HISS gives a V_O complex with 2 N replacing 2 neighboring O, near the a-Al2O3/a-InGaZnO4 interface (0.7 Å into the amorphous InGaZnO4 from interface 2) (remark: one site in one model; a metastable level in HSE06; the defect moves or rebonds away from this site; includes a wider rearrangement of the stack; the same calculation in HSE06 missed its lab check) an E(+2/+1) − EV, with EV of amorphous InGaZnO4 of 2.16 eV and an E(+1/0) − EV, with EV of amorphous InGaZnO4 of 2.55 eV.
r2SCAN predicts that extra O atom at an interstitial site near the amorphous SiO2/amorphous InGaZnO4 interface (1.6 Å into the amorphous SiO2 from interface 2, bonded to 2 O at charge +2, bonded to 2 Si at charge -2) (remark: one site in one model; a metastable level in HSE06; the defect moves or rebonds away from this site; not converged with the cell's size; the same calculation in HSE06 missed its lab check) has an E(0/-1) − EV, with EV of amorphous InGaZnO4 of 1.34 eV and an E(-1/-2) − EV, with EV of amorphous InGaZnO4 of 1.06 eV.